methylated amorphous SiO2 (a model of SiOCH), with 2.8 Si-CH3 and 1.4 OH per nm², carrying the product of O-H* + Ru(PhEt)(Et-chd) → O-Ru(PhEt)(Et-chd·H)*, reaction Ru(PhEt)(Et-chd·H)* + H2 → Ru(Et-chd·H)(H2)* + PhEt (with further changes of bonds), 1.45 nm² cell, gas at 10 Pa by transition-state theory on ωB97M-V//r²SCAN+rVV10 (remark: not checked against measurements; a lower path may exist; a structure isn't fully relaxed; an unconfirmed saddle; one patch of a glass that a learned potential made; other bonds change too; the saddle may be that of another motion; the slab may have a lower form; with estimated vibrations) -> log10 of the net rate per site in s⁻¹ at 150 °C, ignoring competing reactions -11.5, log10 of the net rate per site in s⁻¹ at 250 °C, ignoring competing reactions -8.7, log10 of the net rate per site in s⁻¹ at 350 °C, ignoring competing reactions -6.8, log10 of the net rate per site in s⁻¹ at 450 °C, ignoring competing reactions -5.5